DFT results

Crystal  Case  Method  Remark  Result
bare (0001)-oriented β-Si3N4 surface  C atom (in C5H5Mg; bonded to H and 2 C, and to N of the surface) of reacted MgCp2 (split into C5H5Mg (on N and Si) and C5H5 (on Si)), adsorbed at an areal density of 0.67/nm²  r2SCAN ΔSCF on r2SCAN+rVV10 geometries  its lab check passed, but had no case like this; the surface is metastable, as it has a lower form; other products may be lower  C 1s binding energy (referenced to the vacuum level of the adsorbate-free surface, calibrated to one measured line) 291.58 eV
Ru(0001), with a full layer of H in fcc hollows  C atom (in C16H41HfN4, which has no bond to the surface; bonded to 3 H and C; one of 8 alike) of reacted Hf(NEt2)4 (turned into C16H41HfN4 (with H from the slab, with no bond to the surface)), coverage 0.63 per nm²  r2SCAN ΔSCF on r2SCAN+rVV10 geometries  its lab check passed, but had no case like this; other products may be lower; the hole is probably overscreened in this small cell  EB(C 1s) (EF = 0, calibrated to one experimental line) 285.23 eV
monoclinic ZrO2(-111) hydroxylated to 4.5 bridged OH groups/nm²  C atom (bonded to O and Ru; one of 3 alike) of intact adsorbed tricarbonyl(1,3-cyclohexadiene)ruthenium, adsorbed at an areal density of 0.75/nm²  HSE06 ΔSCF on r2SCAN+rVV10 geometries  its lab check passed, but had no case like this  C 1s binding energy (referenced to the vacuum level of the adsorbate-free surface, calibrated to one measured line) 292.93 eV
α-cristobalite SiO2(101) with 4.9 Q³ silanols/nm²  C atom (in C3H8O2V; bonded to H, O and 2 C) of the adsorbed product of the step O-VO(OiPr)2* → O-VHO(OiPr)* + Me2C=O (earlier: VO(OiPr)3 binds at O-H and loses OiPr as iPrOH), adsorbed at an areal density of 0.61/nm²  PBEsol ΔSCF on r2SCAN+rVV10 geometries  its lab check passed, but had no case like this; the product may have lower forms  C 1s binding energy (referenced to the vacuum level of the adsorbate-free surface, calibrated to one measured line) 292.19 eV
amorphous InGaZnO4 bearing 6.9 OH groups per square nanometer  C atom (in C6H19N3OTa; bonded to 3 H and N; one of 6 alike) of the adsorbed product of the step O-Ta(NMe2)4* + H2O → O-Ta(NMe2)3(OH)* + HNMe2 (earlier: Ta(NMe2)5 binds at O-H and loses NMe2 as HNMe2), adsorbed at an areal density of 0.86/nm²  HSE06 ΔSCF on r2SCAN+rVV10 geometries  its lab check passed, but had no case like this; one small patch, and a learned potential made the glass; the surface is metastable, as it has a lower form; the product may have lower forms  C 1s binding energy (referenced to the vacuum level of the adsorbate-free surface, calibrated to one measured line) 290.25 eV
hydroxylated wurtzite ZnO(10-10) with 3.0 terminal OH, 3.0 bridging OH and 3.0 H2O per nm²  C atom (in C5H7O2; bonded to 3 H and C; one of 2 alike) of reacted acetylacetone (enol) (split into C5H7O2 (on Zn) and H (on O)), adsorbed at an areal density of 0.75/nm²  PBEsol ΔSCF on r2SCAN+rVV10 geometries  other products may be lower  C 1s binding energy (referenced to the vacuum level of the adsorbate-free surface, calibrated to one measured line) 289.87 eV
TiN(111) covered by 2/3 ML O + 1/3 ML OH, both on the N sites that continue the bulk lattice  C atom (in C11H24HfN3, which has no bond to the surface; bonded to 3 H and N; one of 6 alike) of reacted HfCp(NMe2)3 (turned into C11H24HfN3 (with H from the slab, with no bond to the surface)), adsorbed at an areal density of 0.62/nm²  RPBE ΔSCF on r2SCAN+rVV10 geometries  its lab check passed, but had no case like this; an idealized termination; other products may be lower; the hole is probably overscreened in this small cell; a charge-transfer final state, so the main line may lie higher  EB(C 1s) (EF = 0, calibrated to one experimental line) 287.22 eV
hydroxylated monoclinic HfO2(-111), with 2.3 terminal OH, 2.3 bridging OH and 2.3 H2O per nm²  C atom (in C2H5Zn; bonded to 2 H, C and Zn) of the adsorbed product of the step O-H* + ZnEt2 → O-ZnEt* + C2H6, coverage 0.76 per nm²  PBEsol ΔSCF on r2SCAN+rVV10 geometries  its lab check passed, but had no case like this; the product may have lower forms  C 1s binding energy (referenced to the vacuum level of the adsorbate-free surface, calibrated to one measured line) 288.66 eV
bare α-Al2O3(1-102)  C atom (bonded to H and 2 C; one of 3 alike) of intact adsorbed pyridine, coverage 0.82 per nm²  PBEsol ΔSCF on r2SCAN+rVV10 geometries  -  C 1s binding energy (referenced to the vacuum level of the adsorbate-free surface, calibrated to one measured line) 291.18 eV
bare diamond(100), with symmetric dimers (2×1)  C atom (bonded to H, N and C, and to C of the surface) of intact adsorbed pyridine, adsorbed at an areal density of 0.99/nm²  HSE06 ΔSCF on r2SCAN+rVV10 geometries  -  C 1s binding energy (referenced to the vacuum level of the adsorbate-free surface, calibrated to one measured line) 291.00 eV; EB(C 1s) − EB(substrate C 1s) 0.00 eV
adsorbate-free Cu(111)  C atom (bonded to 2 H, C and In) of intact adsorbed (3-dimethylaminopropyl)dimethylindium, adsorbed at an areal density of 1.14/nm²  RPBE ΔSCF on r2SCAN+rVV10 geometries  its lab check passed, but had no case like this; partly dissociated, with a bond stretched by over 18%; at best metastable, as a reacted form is lower  EB(C 1s) (EF = 0, calibrated to one experimental line) 283.01 eV
bare (010)-oriented β-Ga2O3 surface  C atom (in CH3; bonded to 3 H, and to Ga of the surface) of reacted AlMe3 (split into C2H6Al (on Ga and O) and CH3 (on Ga)), adsorbed at an areal density of 0.73/nm²  PBEsol ΔSCF on r2SCAN+rVV10 geometries  its lab check passed, but had no case like this; the surface is metastable, as it has a lower form; other products may be lower  C 1s binding energy (referenced to the vacuum level of the adsorbate-free surface, calibrated to one measured line) 289.36 eV
Ir(111) slab with a p(2×2) array of O adatoms in threefold fcc positions (¼ monolayer)  C atom (bonded to 2 H and 2 C; one of 5 alike) of intact adsorbed (1,5-cyclooctadiene)(ethylcyclopentadienyl)iridium, adsorbed at an areal density of 0.98/nm²  PBEsol ΔSCF on r2SCAN+rVV10 geometries  its lab check passed, but had no case like this; the hole is probably overscreened in this small cell; a charge-transfer final state, so the main line may lie higher  EB(C 1s) (EF = 0, calibrated to one experimental line) 285.39 eV
bare hexagonal La2O3(0001)  C atom (bonded to O and 2 C, and to O of the surface) of intact adsorbed acetylacetone (enol), coverage 0.83 per nm²  PBEsol ΔSCF on r2SCAN+rVV10 geometries  its lab check passed, but had no case like this; at best metastable, as a reacted form is lower; a little less sure, as it converged slowly  C 1s binding energy (referenced to the vacuum level of the adsorbate-free surface, calibrated to one measured line) 292.29 eV
AlN(0001) with 0.75 F per top-layer Al atom  C atom (bonded to 3 H and N; C-N 1.50 Å) of intact adsorbed HNMe2, adsorbed at an areal density of 1.00/nm²  r2SCAN ΔSCF on r2SCAN+rVV10 geometries  its lab check passed, but had no case like this; the slab has an unscreened polarization field; the slab's own field lowers the top's lines by roughly 0.55 eV against the substrate's; a bond of the surface opens  C 1s binding energy (referenced to the vacuum level of the adsorbate-free surface, calibrated to one measured line) 291.05 eV
clean Ge(100)-p(2×2) surface with asymmetric dimers  C atom (in C4H10N; bonded to 3 H and C; one of 2 alike) of the adsorbed product of the step SiH2(NEt2)2 → SiH2(NEt2)* + NEt2*, adsorbed at an areal density of 0.78/nm²  r2SCAN ΔSCF on r2SCAN+rVV10 geometries  its lab check passed, but had no case like this; the product may have lower forms  C 1s binding energy (referenced to the vacuum level of the adsorbate-free surface, calibrated to one measured line) 289.64 eV
adsorbate-free Pd(111)  C atom (bonded to H, 2 C and Ru, and to Pd of the surface) of intact adsorbed Ru(EtCp)2, adsorbed at an areal density of 0.95/nm²  PBEsol ΔSCF on r2SCAN+rVV10 geometries  its lab check passed, but had no case like this; partly dissociated, with a bond stretched by over 18%  EB(C 1s) (EF = 0, calibrated to one experimental line) 284.42 eV